Relaxed structures from a DFT study of these cases:
- WCl5 adsorbed on a full inhibitor layer of aniline (bound by aniline → C6H6N* + ½ H2; 2.7 per nm²) on bare W(110)
- the reaction WCl5 → WCl4* + Cl* at a full inhibitor layer of aniline (bound by aniline → C6H6N* + ½ H2; 2.7 per nm²) on bare W(110)
- WCl5 adsorbed on a full inhibitor layer of aniline (bound by aniline → C6H6N* + ½ H2; 2.7 per nm²), less one molecule per cell, on bare W(110)
- the reaction WCl5 → WCl4* + Cl* at a full inhibitor layer of aniline (bound by aniline → C6H6N* + ½ H2; 2.7 per nm²), less one molecule per cell, on bare W(110)

They can include metastable forms and reference structures, such as a clean host or a free molecule. Learned potentials proposed many of the starting structures, and made any amorphous part.

A slab (C24Cl5H24N4W85, net moment 1.9 μB), relaxed in r2SCAN+rVV10 with the first 42 atoms held:
142
Lattice="12.9382 0 0 -5.9863 11.47 0 0 0 27.5" pbc="T T F"
W 3.862 0.273 6
W 11.586 0.819 6
W 6.373 1.365 6
W 1.159 1.912 6
W 8.883 2.458 6
W 3.669 3.004 6
W -1.545 3.55 6
W 6.179 4.096 6
W 0.965 4.643 6
W 8.69 5.189 6
W 3.476 5.735 6
W -1.738 6.281 6
W 5.986 6.827 6
W 0.772 7.374 6
W 8.497 7.92 6
W 3.283 8.466 6
W -1.931 9.012 6
W 5.793 9.558 6
W 0.579 10.104 6
W -4.635 10.651 6
W 3.09 11.197 6
W 0 0 8.235
W 7.724 0.546 8.235
W 2.51 1.092 8.235
W 10.235 1.639 8.235
W 5.021 2.185 8.235
W -0.193 2.731 8.235
W 7.531 3.277 8.235
W 2.317 3.823 8.235
W 10.042 4.37 8.235
W 4.828 4.916 8.235
W -0.386 5.462 8.235
W 7.338 6.008 8.235
W 2.124 6.554 8.235
W -3.09 7.101 8.235
W 4.635 7.647 8.235
W -0.579 8.193 8.235
W 7.145 8.739 8.235
W 1.931 9.285 8.235
W -3.283 9.832 8.235
W 4.441 10.378 8.235
W -0.772 10.924 8.235
W 3.872 0.273 10.444
W 0.759 7.401 10.437
W 3.285 8.453 10.442
W 0.59 10.107 10.433
W 3.113 11.173 10.421
W 11.59 0.84 10.459
W 6.352 1.365 10.469
W 1.152 1.916 10.527
W 8.889 2.463 10.482
W 3.637 3.009 10.476
W -1.546 3.553 10.456
W 6.198 4.072 10.457
W 0.963 4.648 10.499
W 8.7 5.182 10.47
W 3.457 5.743 10.482
W -1.75 6.291 10.482
W 5.995 6.823 10.455
W 8.494 7.923 10.491
W -1.934 9.023 10.485
W 5.809 9.554 10.519
W -4.63 10.648 10.509
W 7.854 0.53 12.595
W 10.261 1.713 12.605
W 4.841 4.873 12.62
W -0.386 5.521 12.578
W 7.3 5.989 12.614
W -0.604 8.25 12.635
W -3.287 9.798 12.642
W 4.404 10.418 12.579
W 2.626 1.062 12.69
W 5.027 2.166 12.665
W -0.172 2.767 12.69
W 7.503 3.278 12.725
W 9.985 4.364 12.667
W 2.072 6.561 12.668
W -3.032 7.108 12.714
W 4.611 7.642 12.693
W 7.095 8.709 12.738
W 1.92 9.244 12.667
W -0.689 10.938 12.703
W 12.785 0 12.82
W 2.297 3.897 12.854
N 6.279 2.15 14.363
N 2.714 5.553 14.409
N 9.907 5.702 14.434
C 6.606 0.747 14.549
N 1.016 3.14 14.455
C 4.081 6.007 14.576
C -5.117 10.395 14.632
C -3.764 11.055 14.579
C 1.018 1.742 14.693
C 2.431 10.523 14.705
C 8.019 0.462 14.757
C 2.284 1.041 14.806
C 5.08 4.984 14.795
C 6.483 5.389 14.786
H 8.995 5.516 14.838
C 6.846 6.792 14.801
C 5.768 7.792 14.813
C 0.048 9.817 14.765
H -0.621 6.851 14.92
C 4.381 7.394 14.864
C 1.473 9.456 14.851
C -0.397 11.203 14.85
C -0.227 1.102 15
H 7.858 9.376 15.023
H 3.447 10.322 15.063
H -2.98 10.502 15.106
C 6.66 11.163 15.063
H 0.649 3.704 15.221
H -0.639 9.089 15.204
H 8.612 1.172 15.325
H 11.873 1.712 15.322
H 6.118 2.635 15.255
H 4.779 4.096 15.334
H 7.145 4.722 15.336
H 2.219 5.42 15.29
H 5.972 8.711 15.346
C -2.084 5.366 15.437
H 7.736 7.043 15.369
H 3.661 8 15.397
H 4.739 0.008 15.465
H 3.017 1.457 15.489
H 1.73 8.602 15.469
H 5.82 10.679 15.541
C -0.846 6.002 15.562
H 9.556 3.873 16.286
C 10.523 4.363 16.362
C 0.035 5.645 16.587
H 0.959 6.196 16.73
Cl 3.101 3.413 17.146
C -1.531 4.006 17.367
C -0.294 4.642 17.487
Cl 6.33 3.064 17.585
Cl 6.067 6.319 17.909
H 11.121 3.238 18.076
H 0.392 4.391 18.285
W 4.639 4.612 18.373
Cl 2.936 6.201 18.756
Cl 4.813 3.898 20.475

A slab (C24Cl5H24N4W85, net moment 1.9 μB), relaxed in r2SCAN+rVV10 with the first 42 atoms held:
142
Lattice="12.9382 0 0 -5.9863 11.47 0 0 0 27.5" pbc="T T F"
W 3.862 0.273 6
W 11.586 0.819 6
W 6.373 1.365 6
W 1.159 1.912 6
W 8.883 2.458 6
W 3.669 3.004 6
W -1.545 3.55 6
W 6.179 4.096 6
W 0.965 4.643 6
W 8.69 5.189 6
W 3.476 5.735 6
W -1.738 6.281 6
W 5.986 6.827 6
W 0.772 7.374 6
W 8.497 7.92 6
W 3.283 8.466 6
W -1.931 9.012 6
W 5.793 9.558 6
W 0.579 10.104 6
W -4.635 10.651 6
W 3.09 11.197 6
W 0 0 8.235
W 7.724 0.546 8.235
W 2.51 1.092 8.235
W 10.235 1.639 8.235
W 5.021 2.185 8.235
W -0.193 2.731 8.235
W 7.531 3.277 8.235
W 2.317 3.823 8.235
W 10.042 4.37 8.235
W 4.828 4.916 8.235
W -0.386 5.462 8.235
W 7.338 6.008 8.235
W 2.124 6.554 8.235
W -3.09 7.101 8.235
W 4.635 7.647 8.235
W -0.579 8.193 8.235
W 7.145 8.739 8.235
W 1.931 9.285 8.235
W -3.283 9.832 8.235
W 4.441 10.378 8.235
W -0.772 10.924 8.235
W 3.872 0.273 10.444
W 0.759 7.402 10.439
W 3.284 8.454 10.443
W 0.59 10.107 10.434
W 3.113 11.172 10.421
W 11.591 0.84 10.459
W 6.351 1.364 10.468
W 1.153 1.915 10.528
W 8.889 2.463 10.481
W 3.637 3.01 10.476
W -1.545 3.553 10.455
W 6.197 4.073 10.456
W 0.963 4.648 10.499
W 8.7 5.182 10.469
W 3.456 5.744 10.483
W -1.751 6.29 10.481
W 5.994 6.823 10.456
W 8.494 7.923 10.491
W -1.934 9.022 10.484
W 5.809 9.554 10.519
W -4.63 10.649 10.509
W 7.854 0.531 12.593
W 10.264 1.711 12.604
W 4.842 4.873 12.621
W -0.387 5.521 12.576
W 7.299 5.988 12.615
W -0.604 8.249 12.633
W -3.287 9.797 12.643
W 4.407 10.418 12.577
W 2.627 1.061 12.69
W 5.025 2.167 12.664
W -0.172 2.767 12.69
W 7.504 3.278 12.72
W 9.986 4.364 12.667
W 2.071 6.562 12.669
W -3.033 7.107 12.713
W 4.609 7.642 12.696
W 7.096 8.71 12.735
W 1.92 9.247 12.675
W -0.689 10.936 12.7
W 6.801 11.468 12.825
W 2.295 3.896 12.857
N 6.279 2.148 14.36
N 2.707 5.552 14.411
N 9.913 5.7 14.433
C 6.611 0.748 14.55
N 1.012 3.135 14.456
C 4.075 6.002 14.578
C -5.109 10.389 14.631
C -3.757 11.052 14.581
C 1.018 1.737 14.694
C 2.438 10.528 14.723
C 8.024 0.466 14.759
C 2.286 1.039 14.806
C 5.069 4.975 14.796
C 6.472 5.373 14.791
H 9.004 5.509 14.841
C 6.843 6.772 14.808
C 5.772 7.779 14.814
C 0.057 9.815 14.765
C -0.391 11.202 14.846
H -0.64 6.891 14.941
C 4.382 7.388 14.866
C 1.482 9.462 14.864
C -0.225 1.093 15.005
H 7.868 9.37 15.021
H 3.453 10.329 15.081
H -2.973 10.503 15.113
C 6.668 11.154 15.066
H 0.645 3.698 15.223
H -0.63 9.085 15.199
H 8.618 1.184 15.315
H 11.874 1.701 15.327
H 6.12 2.635 15.252
H 4.764 4.087 15.334
H 7.135 4.699 15.33
H 2.208 5.426 15.291
H 5.98 8.698 15.347
C -2.072 5.369 15.433
H 7.735 7.021 15.374
H 3.666 7.998 15.402
H 4.743 0.003 15.46
H 3.016 1.458 15.49
H 1.738 8.603 15.475
H 5.83 10.666 15.545
C -0.848 6.03 15.571
H 9.597 3.838 16.259
C 10.554 4.347 16.344
C 0.039 5.676 16.592
H 0.952 6.243 16.744
Cl 3.088 3.404 17.157
C -1.496 3.997 17.348
C -0.273 4.656 17.479
Cl 6.316 3.047 17.575
Cl 6.027 6.302 17.919
H 11.17 3.216 18.05
H 0.417 4.409 18.275
W 4.627 4.578 18.402
Cl 2.918 6.142 18.852
Cl 4.841 3.834 20.491

A slab (C24Cl5H24N4W85, net moment 1 μB), relaxed in r2SCAN+rVV10 with the first 42 atoms held:
142
Lattice="12.9382 0 0 -5.9863 11.47 0 0 0 27.5" pbc="T T F"
W 3.862 0.273 6
W 11.586 0.819 6
W 6.373 1.365 6
W 1.159 1.912 6
W 8.883 2.458 6
W 3.669 3.004 6
W -1.545 3.55 6
W 6.179 4.096 6
W 0.965 4.643 6
W 8.69 5.189 6
W 3.476 5.735 6
W -1.738 6.281 6
W 5.986 6.827 6
W 0.772 7.374 6
W 8.497 7.92 6
W 3.283 8.466 6
W -1.931 9.012 6
W 5.793 9.558 6
W 0.579 10.104 6
W -4.635 10.651 6
W 3.09 11.197 6
W 0 0 8.235
W 7.724 0.546 8.235
W 2.51 1.092 8.235
W 10.235 1.639 8.235
W 5.021 2.185 8.235
W -0.193 2.731 8.235
W 7.531 3.277 8.235
W 2.317 3.823 8.235
W 10.042 4.37 8.235
W 4.828 4.916 8.235
W -0.386 5.462 8.235
W 7.338 6.008 8.235
W 2.124 6.554 8.235
W -3.09 7.101 8.235
W 4.635 7.647 8.235
W -0.579 8.193 8.235
W 7.145 8.739 8.235
W 1.931 9.285 8.235
W -3.283 9.832 8.235
W 4.441 10.378 8.235
W -0.772 10.924 8.235
W 11.595 0.848 10.445
W 3.655 3.015 10.438
W 6.191 4.071 10.446
W 3.279 8.448 10.439
W 0.594 10.101 10.444
W 3.859 0.259 10.451
W 6.355 1.356 10.468
W 1.142 1.915 10.457
W 8.876 2.483 10.511
W -1.578 3.558 10.484
W 0.965 4.628 10.492
W 8.684 5.19 10.497
W 3.464 5.733 10.518
W -1.75 6.28 10.482
W 5.986 6.816 10.493
W 0.785 7.379 10.46
W 8.496 7.94 10.477
W -1.92 9.016 10.467
W 5.792 9.549 10.486
W -4.64 10.639 10.451
W 3.109 11.199 10.466
W 12.901 0.013 12.627
W 2.565 1.082 12.574
W -0.35 5.548 12.551
W 7.266 6.013 12.58
W -3.061 7.175 12.65
W 1.952 9.276 12.62
W 4.403 10.365 12.607
W 7.778 0.532 12.707
W 10.269 1.601 12.735
W 5.03 2.158 12.651
W -0.235 2.746 12.706
W 7.537 3.206 12.69
W 4.884 4.799 12.69
W 2.182 6.449 12.735
W -0.547 8.192 12.676
W 7.134 8.769 12.717
W -3.316 9.826 12.743
W -0.771 10.854 12.655
W 2.297 3.696 12.752
W 4.617 7.764 12.779
W 9.939 4.467 12.914
H 10.59 0.364 14.053
N 6.288 1.735 14.302
N 1.207 2.369 14.308
N 2.286 5.034 14.428
C 6.486 0.311 14.529
C 1.234 0.93 14.481
Cl -1.017 4.309 14.509
N 9.581 6.238 14.529
C 5.996 5.626 14.65
C 2.487 0.25 14.72
C 3.542 5.638 14.664
H 8.598 6.06 14.71
C 5.965 7.11 14.72
C -0.497 9.546 14.703
C 0.022 0.236 14.799
C 3.503 7.071 14.822
C 0.827 8.963 14.766
C -4.698 9.542 14.792
C 6.978 10.272 14.768
C -0.655 10.979 14.805
C 1.838 11.274 14.817
Cl 8.719 3.541 14.865
C 4.744 4.886 14.851
C 1.957 9.828 14.852
C -3.475 10.292 14.929
C 4.726 7.787 14.995
H 3.275 0.864 15.137
H 6.545 2.262 15.146
H -1.293 8.959 15.138
H 1.206 2.86 15.204
H 1.607 5.104 15.184
H 6.829 5.142 15.155
H -0.838 6.909 15.228
H 6.834 7.575 15.169
H 0.902 7.986 15.228
H 6.112 9.827 15.231
H 12.175 0.776 15.31
W 9.339 1.156 15.293
H 2.618 7.488 15.28
H 8.284 8.593 15.315
H 2.838 9.442 15.337
H 4.732 3.97 15.43
H -1.391 11.389 15.473
H 4.715 8.714 15.551
H -2.748 9.877 15.612
C -2.822 6.417 15.833
C -1.5 6.789 16.077
Cl 4.207 10.829 16.599
Cl 10.97 2.356 16.687
H 8.245 5.909 16.778
C 9.272 6.224 16.935
Cl 7.74 1.82 17.064
C -1.039 6.972 17.372
H -0.008 7.269 17.536
C -3.204 6.41 18.229
C -1.887 6.788 18.458
H 9.061 6.247 19.061
H -1.525 6.933 19.467

A slab (C18Cl5H18N3W85, net moment 2.7 μB), relaxed in r2SCAN+rVV10 with the first 42 atoms held:
129
Lattice="12.9382 0 0 -5.9863 11.47 0 0 0 25" pbc="T T F"
W 3.862 0.273 6
W 11.586 0.819 6
W 6.373 1.365 6
W 1.159 1.912 6
W 8.883 2.458 6
W 3.669 3.004 6
W -1.545 3.55 6
W 6.179 4.096 6
W 0.965 4.643 6
W 8.69 5.189 6
W 3.476 5.735 6
W -1.738 6.281 6
W 5.986 6.827 6
W 0.772 7.374 6
W 8.497 7.92 6
W 3.283 8.466 6
W -1.931 9.012 6
W 5.793 9.558 6
W 0.579 10.104 6
W -4.635 10.651 6
W 3.09 11.197 6
W 0 0 8.235
W 7.724 0.546 8.235
W 2.51 1.092 8.235
W 10.235 1.639 8.235
W 5.021 2.185 8.235
W -0.193 2.731 8.235
W 7.531 3.277 8.235
W 2.317 3.823 8.235
W 10.042 4.37 8.235
W 4.828 4.916 8.235
W -0.386 5.462 8.235
W 7.338 6.008 8.235
W 2.124 6.554 8.235
W -3.09 7.101 8.235
W 4.635 7.647 8.235
W -0.579 8.193 8.235
W 7.145 8.739 8.235
W 1.931 9.285 8.235
W -3.283 9.832 8.235
W 4.441 10.378 8.235
W -0.772 10.924 8.235
W 3.876 0.273 10.437
W 3.286 8.45 10.441
W 0.591 10.102 10.43
W 3.113 11.166 10.422
W 11.591 0.841 10.457
W 6.361 1.362 10.465
W 1.156 1.921 10.523
W 8.89 2.467 10.483
W 3.643 3.009 10.476
W -1.54 3.572 10.465
W 6.207 4.079 10.466
W 0.964 4.643 10.5
W 8.696 5.19 10.476
W 3.461 5.741 10.481
W -1.759 6.279 10.475
W 5.995 6.818 10.462
W 0.748 7.386 10.45
W 8.482 7.914 10.481
W -1.931 9.017 10.478
W 5.805 9.551 10.512
W -4.627 10.658 10.497
W 7.851 0.518 12.595
W 10.268 1.676 12.579
W 4.853 4.853 12.625
W 2.091 6.556 12.636
W -0.598 8.249 12.607
W -3.289 9.843 12.612
W 4.406 10.4 12.585
W 2.634 1.07 12.702
W 5.029 2.15 12.654
W -0.166 2.762 12.675
W 7.505 3.26 12.702
W 10.011 4.358 12.695
W -0.44 5.523 12.657
W 7.327 6.008 12.69
W -3.117 7.139 12.684
W 4.634 7.616 12.721
W 7.083 8.749 12.687
W 1.932 9.234 12.673
W -0.683 10.926 12.701
W 12.797 0.018 12.814
W 2.286 3.895 12.859
N 6.272 2.112 14.363
N 2.666 5.556 14.4
N 1.003 3.093 14.452
C 6.611 0.712 14.551
C 4.039 5.957 14.577
C -5.096 10.363 14.606
C -3.744 11.029 14.581
C 1.008 1.693 14.671
C 2.454 10.51 14.716
C 8.028 0.445 14.76
C 2.285 1.016 14.816
C 4.961 4.86 14.807
C 5.835 7.615 14.849
C 0.079 9.774 14.76
C -0.383 11.156 14.846
C 6.376 5.184 14.855
C 6.827 6.533 14.902
C 4.42 7.324 14.89
C 1.506 9.436 14.858
C -0.233 1.045 15.001
H 7.884 9.33 14.964
H 3.473 10.318 15.072
H -2.969 10.479 15.122
C 6.676 11.107 15.057
H 6.081 2.61 15.232
H 0.599 3.652 15.202
Cl 9.812 4.057 15.209
Cl -0.275 5.851 15.186
Cl -2.957 7.588 15.169
H -0.591 9.031 15.199
H 8.622 1.167 15.313
H 11.863 1.646 15.329
H 4.576 3.998 15.343
H 7.057 4.447 15.27
H 2.11 5.565 15.254
H 7.748 6.722 15.435
H 3.732 7.98 15.407
H 6.113 8.534 15.351
H 2.985 1.43 15.537
H 1.762 8.571 15.46
H 5.838 10.597 15.514
H -1.24 11.409 15.46
W -2.186 5.855 16.644
Cl -1.168 7.476 17.978
Cl 9.886 4.722 18.425

A slab (C18Cl5H18N3W85, net moment 0.4 μB), relaxed in r2SCAN+rVV10 with the first 42 atoms held:
129
Lattice="12.9382 0 0 -5.9863 11.47 0 0 0 25" pbc="T T F"
W 3.862 0.273 6
W 11.586 0.819 6
W 6.373 1.365 6
W 1.159 1.912 6
W 8.883 2.458 6
W 3.669 3.004 6
W -1.545 3.55 6
W 6.179 4.096 6
W 0.965 4.643 6
W 8.69 5.189 6
W 3.476 5.735 6
W -1.738 6.281 6
W 5.986 6.827 6
W 0.772 7.374 6
W 8.497 7.92 6
W 3.283 8.466 6
W -1.931 9.012 6
W 5.793 9.558 6
W 0.579 10.104 6
W -4.635 10.651 6
W 3.09 11.197 6
W 0 0 8.235
W 7.724 0.546 8.235
W 2.51 1.092 8.235
W 10.235 1.639 8.235
W 5.021 2.185 8.235
W -0.193 2.731 8.235
W 7.531 3.277 8.235
W 2.317 3.823 8.235
W 10.042 4.37 8.235
W 4.828 4.916 8.235
W -0.386 5.462 8.235
W 7.338 6.008 8.235
W 2.124 6.554 8.235
W -3.09 7.101 8.235
W 4.635 7.647 8.235
W -0.579 8.193 8.235
W 7.145 8.739 8.235
W 1.931 9.285 8.235
W -3.283 9.832 8.235
W 4.441 10.378 8.235
W -0.772 10.924 8.235
W 3.872 0.267 10.436
W 11.595 0.834 10.448
W 3.287 8.456 10.431
W 0.587 10.098 10.44
W 3.121 11.177 10.423
W 6.359 1.357 10.462
W 1.152 1.919 10.526
W 8.885 2.464 10.486
W 3.646 3.008 10.473
W -1.549 3.553 10.461
W 6.207 4.086 10.464
W 0.968 4.642 10.482
W 8.695 5.198 10.483
W 3.464 5.741 10.473
W -1.758 6.276 10.504
W 5.998 6.822 10.464
W 0.751 7.383 10.454
W 8.484 7.912 10.486
W -1.935 9.012 10.487
W 5.807 9.555 10.509
W -4.627 10.654 10.492
W 7.843 0.5 12.611
W 10.25 1.662 12.61
W 5.015 2.16 12.636
W 4.85 4.87 12.624
W -0.466 5.463 12.639
W 2.122 6.561 12.595
W -3.287 9.845 12.615
W 4.41 10.417 12.581
W 2.636 1.062 12.704
W -0.148 2.766 12.667
W 7.483 3.251 12.69
W 10.012 4.389 12.75
W 7.307 6.004 12.725
W 4.622 7.635 12.705
W -0.553 8.267 12.655
W 7.084 8.746 12.672
W 1.937 9.253 12.665
W -0.703 10.919 12.708
W 12.816 0.024 12.81
W 2.292 3.893 12.835
W -3.166 7.132 12.759
N 6.251 2.17 14.345
N 1.05 3.087 14.424
N 2.608 5.54 14.38
C 6.55 0.766 14.539
C 3.967 5.963 14.587
C -5.081 10.364 14.61
C -3.722 11.017 14.588
C 1.059 1.689 14.65
Cl -0.205 6.751 14.721
C 2.349 10.524 14.727
C 7.952 0.462 14.765
C 2.328 1.007 14.819
Cl 9.972 2.921 14.8
C 4.909 4.888 14.807
C -0.046 9.872 14.848
C 6.315 5.246 14.856
C 6.732 6.609 14.912
C 4.322 7.334 14.894
C 5.718 7.663 14.881
C 1.375 9.476 14.869
C -0.455 11.255 14.869
C -0.185 1.053 14.98
W -2.28 5.533 15.035
H 7.871 9.326 14.955
H 3.359 10.318 15.094
H -2.951 10.468 15.134
C 6.704 11.12 15.054
H 6.056 2.678 15.207
H 0.621 3.628 15.186
H 2.032 5.532 15.223
Cl -3.037 7.783 15.2
H 8.536 1.157 15.349
H 11.935 1.666 15.331
H 4.538 4.014 15.331
H 7.009 4.536 15.293
H 3.594 7.996 15.342
H -0.736 9.198 15.34
H 4.649 0.087 15.419
H 5.98 8.597 15.362
H 3.021 1.421 15.545
H 7.634 6.811 15.473
H 1.63 8.617 15.481
H 5.851 10.629 15.503
Cl -0.74 4.479 16.618
Cl 9.037 5.162 16.709

A slab (C18Cl5H18N3W85, net moment 0.8 μB), relaxed in r2SCAN+rVV10 with the first 42 atoms held:
129
Lattice="12.9382 0 0 -5.9863 11.47 0 0 0 25" pbc="T T F"
W 3.862 0.273 6
W 11.586 0.819 6
W 6.373 1.365 6
W 1.159 1.912 6
W 8.883 2.458 6
W 3.669 3.004 6
W -1.545 3.55 6
W 6.179 4.096 6
W 0.965 4.643 6
W 8.69 5.189 6
W 3.476 5.735 6
W -1.738 6.281 6
W 5.986 6.827 6
W 0.772 7.374 6
W 8.497 7.92 6
W 3.283 8.466 6
W -1.931 9.012 6
W 5.793 9.558 6
W 0.579 10.104 6
W -4.635 10.651 6
W 3.09 11.197 6
W 0 0 8.235
W 7.724 0.546 8.235
W 2.51 1.092 8.235
W 10.235 1.639 8.235
W 5.021 2.185 8.235
W -0.193 2.731 8.235
W 7.531 3.277 8.235
W 2.317 3.823 8.235
W 10.042 4.37 8.235
W 4.828 4.916 8.235
W -0.386 5.462 8.235
W 7.338 6.008 8.235
W 2.124 6.554 8.235
W -3.09 7.101 8.235
W 4.635 7.647 8.235
W -0.579 8.193 8.235
W 7.145 8.739 8.235
W 1.931 9.285 8.235
W -3.283 9.832 8.235
W 4.441 10.378 8.235
W -0.772 10.924 8.235
W 3.874 0.269 10.439
W 11.593 0.834 10.438
W 0.751 7.383 10.448
W 3.287 8.452 10.427
W 0.585 10.095 10.438
W 3.117 11.176 10.421
W 6.365 1.363 10.475
W 1.154 1.92 10.521
W 8.883 2.464 10.505
W 3.649 3.007 10.469
W -1.55 3.559 10.467
W 6.204 4.083 10.455
W 0.969 4.64 10.481
W 8.693 5.186 10.499
W 3.466 5.739 10.471
W -1.756 6.281 10.5
W 5.999 6.817 10.463
W 8.483 7.914 10.48
W -1.935 9.014 10.491
W 5.806 9.553 10.505
W -4.628 10.654 10.492
W 7.824 0.456 12.631
W 10.242 1.655 12.603
W 5.022 2.157 12.643
W 4.864 4.858 12.617
W -0.453 5.487 12.641
W 2.122 6.551 12.59
W -3.303 9.855 12.614
W 4.402 10.409 12.574
W 2.618 1.066 12.697
W -0.162 2.763 12.667
W 7.32 6.006 12.716
W -3.167 7.147 12.742
W 4.621 7.632 12.697
W -0.555 8.261 12.659
W 7.072 8.746 12.674
W 1.932 9.239 12.652
W -0.716 10.917 12.709
W 12.791 0.02 12.791
W 7.507 3.216 12.779
W 2.301 3.887 12.828
W 10.057 4.438 12.77
N 6.199 2.126 14.382
N 1.042 3.134 14.42
N 2.639 5.524 14.367
C 6.494 0.716 14.555
Cl 9.401 2.96 14.585
C 3.993 5.959 14.571
C -5.154 10.41 14.606
C -3.792 11.052 14.589
C 1.012 1.743 14.657
C 2.286 10.458 14.736
C 7.894 0.396 14.78
C 2.266 1.039 14.813
C 4.948 4.901 14.805
Cl -0.136 6.67 14.82
C -0.109 9.816 14.823
C -0.253 1.12 14.94
C 6.348 5.283 14.863
C 6.735 6.658 14.904
C 4.315 7.337 14.883
C 5.704 7.694 14.878
C 1.309 9.415 14.859
C -0.514 11.205 14.87
H 7.791 9.376 14.962
C 6.625 11.18 15.022
W -2.271 5.658 15.057
Cl -3.046 7.908 15.139
H 3.289 10.248 15.115
H -3.029 10.506 15.145
H 6.009 2.626 15.25
H 0.588 3.683 15.158
H 2.074 5.501 15.216
H 11.862 1.738 15.276
H 4.586 4.031 15.343
H 7.042 4.593 15.328
H 3.571 7.98 15.333
H -0.806 9.144 15.307
H 4.588 0.034 15.417
H 8.47 1.052 15.414
H 5.945 8.63 15.365
H 2.978 1.452 15.521
H 7.636 6.884 15.455
H 1.56 8.551 15.465
H 5.768 10.7 15.477
Cl -1.013 4.169 16.47
Cl 9.042 5.317 16.727
